Simulation summary

With r2SCAN+rVV10, we obtain for As_Te (site 3 of 5) in monoclinic Ge7S2Te5 (space group Cm, No. 8) (substituted fraction x = 1/15) a substitution energy E_sub of 0.59 eV.

Calculations on N_O (site 11 of 14) in triclinic La2Si2O7 (space group P1, No. 1) (substituted fraction x = 1/28) with HSE06 (remark: doubtful) yield a computed width of the largest electronic gap close to EF of 2.849 eV.

Calculations on the (100) surface of Ti5WZn2 (space group I4/mmm) (6.8 Å film) with HSE06 (remark: doubtful: it includes the strain energy of another functional's geometry) yield a surface energy σ of 2.19 J/m2.

With N12, we obtain for orthorhombic MoP2 (space group Cmc21, No. 36) a D(E) averaged from about 0.4 eV below to about 0.4 eV above EF of 0.193 states/eV per atom.

Calculations on the trigonal Cu2UAs2 (11-20) surface (space group P-3m1, No. 164) (6.0 Å thick film) with PBEsol+SOC yield a D(E) averaged from about 0.2 eV below to about 0.2 eV above EF of 1.113 states/eV per atom, a maximum site-projected spin moment of 1.985 μB and a magnitude of the largest atomic orbital magnetic moment of 2.619 μB.

With TASK, we obtain for the (0001) surface of NbMo6 (space group R-3m) (12.7 Å film) a work function φ of 3.49 eV.

Calculations on Zr_La in tetragonal PtLaBN (space group P4/nmm, No. 129) (substituted fraction x = 1/8) with HSEsol yield a D(E) averaged from about 0.4 eV below to about 0.4 eV above EF of 0.208 states/eV per atom.

With LDA, we obtain for cubic Fe2MnGe (space group F-43m, No. 216) a D(E) averaged from about 0.2 eV below to about 0.2 eV above EF of 1.187 states/eV per atom, an average Fermi velocity of 1.692 10⁵ m/s, a spin polarisation of the electronic states near the Fermi level of 34.14 % and a maximum site-projected spin moment of 2.159 μB.

With BEEF-vdW, we obtain for neutral Ga_In (site 1 of 5) in monoclinic Ga2In5PSb6 (space group Cm, No. 8) (42-atom simulation cell) a computed gap between the highest occupied and lowest unoccupied levels of 0.000 eV.

Calculations on neutral V_Ti (site 2 of 2) in rhombohedral MoNbTi6C4 (space group R3m, No. 160) (24-site supercell, all Δμ = 0 relative to the elemental phases) with MACE-MPA-0 (machine-learned potential) yield a defect formation energy of 4.09 eV.

Calculations on a neutral Y interstitial in YNi3Zn2 (space group Cmmm) (36-atom cell) with r2SCAN yield a largest displacement of a host atom of 0.899 Å.

With HSE06, we obtain for the (110) surface of RbKCdO2 (space group I4mm) (8.5 Å film) an electron affinity (EA) of 1.77 eV.

Calculations on a two-dimensional structure of MnCaCl4 with r2SCAN yield an electron affinity (EA) of 3.65 eV.

Calculations on tetragonal Al4Ga3Ba (space group P4/mmm, No. 123) with BEEF-vdW (remark: doubtful) yield a D(E) averaged from about 0.4 eV below to about 0.4 eV above EF of 0.265 states/eV per atom.

With r2SCAN, we obtain for the tetragonal In4MgCa3 (110) surface (space group P4/mmm, No. 123) (13.1 Å thick film) (remark: doubtful: the cell's symmetry or starting geometry may have kept it from a lower structure) a distance between the top and bottom atomic planes of the slab of 11.31 Å.

Calculations on Pt substituting for Rh in CuRhSiS4 (space group Imma) (1 in 4) with PBEsol yield a substitution energy E_sub of 1.19 eV.